With rev-vdW-DF2, we obtain for monoclinic WMgO₄ a calculated bandgap energy of 3.28 eV. Experimentally, WMgO4 (P2/c) has a band gap of 4.06 eV (wolframite, direct, optical absorption).

Calculations on GaHg₂CuTe₄ [I4̄, #82] with PET-OMat-S (machine-learned potential) (remark: without LO-TO splitting) yield a highest optical phonon frequency at Γ of 188 cm⁻¹.

With PET-OMat-S (machine-learned potential), we obtain for GaAlIn₂As₂Sb₂ [Pm, #6] (remark: without LO-TO splitting) a highest optical phonon frequency at Γ of 313 cm⁻¹.

With RPA@r²SCAN, we obtain for HgMgNa₂F₆ [R3, #146] a formation energy of -2.77 eV/atom.

Calculations on Li₂KP [Fm3̄m, #225] with DFT (r2SCAN) yield a single-crystal elastic constant C11 of 82.36 GPa, a single-crystal elastic constant C12 of 11.27 GPa and a single-crystal elastic constant C44 of -2.19 GPa.

Calculations on ZnAlBO4 [I-4] (+1.6% biaxial strain in the (001) plane) with DFT-LDA yield an average volume per atom of 10.0 Å³ per atom.

With DFT-LDA, we obtain for SnRh₃ [Pm3̄m, #221] (remark: without LO-TO splitting) a highest optical phonon frequency at Γ of 229 cm⁻¹.

Calculations on VZr₂HfN₄ [P3m1, #156] with N12 yield a mean density of states in a window of roughly ±0.2 eV centred on EF of 0.552 states/eV per atom.

With MS0, we obtain for LaCuSe2 [Pmma] a calculated bandgap energy of 0.41 eV.

Calculations on AuRbH₂ [R3̄m, #166] with TASK yield an average electron effective mass of 0.63 m_0.

Calculations on AlInCu₂S₄ [I4̄2m, #121] with hybrid DFT (HSE06) (remark: without LO-TO splitting) yield a highest optical phonon frequency at Γ of 454 cm⁻¹.

With DFT (PBEsol), we obtain for RhNaCs₂Cl₆ [Fm3̄m, #225] (remark: doubtful) a relative permittivity εr (electronic contribution, averaged over directions) of 3.442 and an isotropically averaged refractive index n(λ → ∞) of 1.855.

Calculations on B5N2As3 [Imm2] with hybrid DFT (HSE06) yield an average electron effective mass of 0.34 m_0.

With rMGGAC, we obtain for Zn₃S₂Te [I4̄m2, #119] (remark: doubtful) a hole effective mass mh* harmonically averaged over directions of 0.395 m_0.

With optB88-vdW, we obtain for L12 AgPt₃ [Pm3̄m, #221] (uniaxial [110] strain of +2%) a mean density of states in a window of roughly ±0.2 eV centred on EF of 0.976 states/eV per atom, an average band velocity magnitude at EF of 3.953 10⁵ m/s, an E(ε) − E(0) of 2.887 meV per atom and an applied uniaxial stress (σ > 0 for tension) of 2.602 GPa.

Calculations on GaYO₃ [Pcca, #54] with DFT (PBEsol) yield an average volume per atom of 12.4 Å³ per atom.

Calculations on Ni₄PtMn [Cmmm, #65] with hybrid DFT (HSE06) yield an average volume per atom of 12.6 Å³ per atom.

Calculations on In₄P₂AsSb [P3m1, #156] (ε_biax = -3% in the (0001) plane, all other strains zero) with r²SCANh+SOC yield a calculated bandgap energy of 0.29 eV.

Calculations on NiCs₂O₂ [I4/mmm, #139] with hybrid DFT (HSE06) yield a net magnetic moment μ of 0.40 Bohr magnetons per atom.

Calculations on SrGe2 [R-3m] with optPBE-vdW (remark: without LO-TO splitting) yield a highest optical phonon frequency at Γ of 221 cm⁻¹.

Calculations on TiSrF₅ [C2/c, #15] (4.5 GPa) with DFT (PBEsol) yield a net magnetic moment μ of 0.14 Bohr magnetons per atom.

Calculations on In₃P₂Sb [Cm, #8] with DFT (r2SCAN) yield an average volume per atom of 28.7 Å³ per atom.

Calculations on Zn₄NiY [R3m, #160] with SevenNet-l3i5 (machine-learned potential) (remark: doubtful: the cell is unstable against strain in DFT) yield an incompressibility of 85 GPa.

With MACE-MPA-0 (machine-learned potential), we obtain for MnAg₂SiS₃Se [Cm, #8] a Voigt–Reuss–Hill shear modulus of 14.44 GPa, a Hill-averaged Young's modulus of 39.72 GPa, an isotropic Poisson ratio (VRH) of 0.375, a longitudinal sound speed in the polycrystalline material of 4.072 km s⁻¹, a transverse sound velocity vt of the polycrystalline aggregate of 1.821 km s⁻¹ and a Debye characteristic temperature from elastic data of 216.4 K.